Simulation summary

| Formula | Symmetry | Case | Theory | Remark | Result |
|---|---|---|---|---|---|
| one Zr atom on substrate-free monolayer 1H-TaS2 with one vacant Ta site | - | - | rev-vdW-DF2 | not checked against measurements; leaving the opening costs more | barrier to pass through the sheet from its deepest site 3.63 eV |
| bare (111) surface of cubic bixbyite In2O3 | - | surface In atom (bonded to 5 O, and to Cl of the adsorbate; 0.9 Å below the adsorbate-free surface's top heavy atom; one of 2 alike) beside reacted MoO2Cl2 (split into ClMoO2 (on In and O) and Cl (on In)), areal coverage of 0.56 per square nanometer | r2SCAN ΔSCF on r2SCAN+rVV10 geometries | its lab check passed, but had no case like this; its calibration, in a metal, may not carry over; other products may be lower | core-level In 3d5/2 binding energy (from the vacuum level of the adsorbate-free surface, calibrated to one measured line) 449.38 eV |
| clean Ru(0001) surface | - | Ga atom (in C2H6Ga; bonded to 2 C, and to 3 Ru of the surface) of the adsorbed product of the step GaMe3 → GaMe2* + Me*, areal coverage of 0.99 per square nanometer | RPBE ΔSCF on r2SCAN+rVV10 geometries | not checked against measurements; the product may have lower forms | core-level Ga 2p3/2 binding-energy shift (relative to Ga bonded to 3 C in gaseous GaMe3, after adding the adsorbate-free surface's work function) -2.11 eV |
| the reaction Co(tmeda)* → Co* + tmeda* on Co(0001) | - | tmeda: tetramethylethylenediamine | RPBE//rev-vdW-DF2 | - | activation barrier from the adsorbed reactant 1.62 eV |
| individual Mo adatom on a one-atom-thick Ru overlayer lattice-matched to its Mo(110) substrate | - | - | DFT (PBEsol) | not checked against measurements; the added element's arrangement is assumed | hopping diffusion barrier in the easiest direction 0.640 eV; barrier for exchange with a surface atom 0.665 eV |
| Ti5Si3 | P63/mcm | cobalt diffusing by the vacancy mechanism, replacing titanium, with a titanium-site vacancy as its partner | RPBE on r2SCAN geometries | - | magnetic moment of Co (at the transition state) 0.73 μB |
| Al in place of one Cu atom 1.2 Å below the Cu(110) surface | - | - | r2SCAN+rVV10 on rescaled rev-vdW-DF2 geometries | the same calculation in rev-vdW-DF2 missed its lab check on pure metals | substitution energy (Al taken from solid Al, Cu returned to solid Cu) -0.79 eV; segregation energy (from the like site 3.7 Å deep, negative if this site is favored) -0.10 eV |
| (110) surface of silicon with every outermost atom terminated by a single hydrogen atom | - | etch step (*Si)(*SiH)2SiH + HCl(g) → (*SiH)2SiHCl + *SiH (HCl breaking the Si-Si back bond), 1.25 nm² supercell | HSE06-D3(BJ)//r2SCAN+rVV10 with a CCSD(T) cluster correction | not checked against measurements | adsorption energy before reaction (negative if bound) -0.14 eV; reaction energy (from the separated reactants to the product) -0.34 eV |
| Zr5Al3C | P63/mcm | - | DFT (r2SCAN) | - | lattice constant a 8.311 Å; lattice constant c 5.641 Å |
| Y-doped tetragonal (P42/nmc) ZrO2 with Y on 6.25% of cation sites and compensating vacancies on 1.56% of O sites | - | -1% biaxial strain relative to the polar phase's (111) plane, lowest-energy orientation for this phase, one Zr30Y2O63 SQS cell | DFT (PBEsol) | not checked against measurements | mean optical permittivity 5.50 |
| an adlayer of atomic N on Sc/Si-terminated ScSi(010) (axes c < a < b) | - | 1.16 nm² cell | RPBE//rev-vdW-DF2 | not checked against measurements; the surface itself rearranges; lies above a mixture of thinner and denser layers in rev-vdW-DF2; the thin slab's top layer has slid | mean formation energy per adsorbate (12.0 per nm², against N2(g)) -0.77 eV |
| the reaction Ir(acac)(CO)2* → Ir(CH3C(O)CC(CH3)O)(CO)2* + H* on Ir(111) precovered with 5.0 O per nm² | - | 1.61 nm² cell, acac: acetylacetonate | r2SCAN+rVV10//rev-vdW-DF2 | this method puts whole depositions too far uphill | reaction energy (each species adsorbed separately) -0.27 eV |
| SiF2CH3* → CH3* + SiF2* over the Si-terminated (011) facet of RhSi (MnP-type structure, b < a < c) | - | - | optB88-vdW//rev-vdW-DF2 | the same calculation in rev-vdW-DF2 missed its lab check | activation barrier from the adsorbed reactant 0.64 eV |
| rutile SnO2 | P42/mnm | Ti on Sn's site, charge +1, spin 1/2, about C2v symmetry, nucleus: Sn with 6 O at 2.06 to 2.09 Å, 3.73 Å from the atom with the most spin, mean of 2 alike | r2SCAN on HSE06 geometries | - | net spin on the atom (in its Voronoi cell) -0.001 electrons |
| zinc-blende GeSi | F-43m | interstitial As | hybrid DFT (HSE06) | a lower state may be missing; this method missed its lab check | transition level above valence band (+1/0) 0.51 eV; transition level below conduction band (+1/0) 0.58 eV; transition level above valence band (0/-1) 0.77 eV; transition level below conduction band (0/-1) 0.32 eV |
| IrH(CO)4 + SiH4 → Ir(SiH3)(CO)4 + H2 (silylation, gas phase) | - | - | ωB97M-V//ωB97X-D3(BJ) | - | Eckart tunneling factor at the highest transition state (100 °C) 3.8; Eckart tunneling factor at the highest transition state (200 °C) 2.1; Eckart tunneling factor at the highest transition state (300 °C) 1.6; Eckart tunneling factor at the highest transition state (400 °C) 1.4 |